DFT results

| Compound | Space group | Theory | Volume [Å³/atom] |
|---|---|---|---|
| Al4Zr4TeSe3 | #107 | r2SCAN | 21 |
| MgCdZnTe3 | Cm | HSE06 | 33 |
| Zr3Ti2N5 | #139 | PET-OMat-S (machine-learned potential) | 11 |
| Hg2Zn8S2Te5Se3 | #5 | PET-MAD-S 1.6 (machine-learned potential) | 26 |